formula	symmetry	case	method	computed band gap [eV]
rhombohedral PtBi2Se (11-20)	No. 166	thickness t = 5.9 Å	HSE06	0.00